DFT results

In₃MgSc₄ [Pmma]; r²SCAN; electrons per atom (filled shells, Sc 3d) 1.9; band centre from the Fermi level (filled shells, Sc 3d) -1.27 eV; electrons per atom (filled shells, In 5s) 1.2; band centre from the Fermi level (filled shells, In 5s) -5.88 eV; electrons per atom (filled shells, In 5p) 2.7; band centre from the Fermi level (filled shells, In 5p) -2.34 eV